{"formula": "La2GeTe", "sg": "Pmmn", "xc": "r2SCAN+rVV10", "absorption of a small sphere in water (400 to 700 nm) [μm²/μm³]": 14, "absorption of a small sphere in water (700 to 1350 nm) [μm²/μm³]": 6.1}
{"formula": "Li2MgPd4Al", "sg": "R-3m", "xc": "r2SCAN meta-GGA", "absorption of a small sphere in water (400 to 700 nm) [μm²/μm³]": 25, "absorption of a small sphere in water (700 to 1350 nm) [μm²/μm³]": 4.3}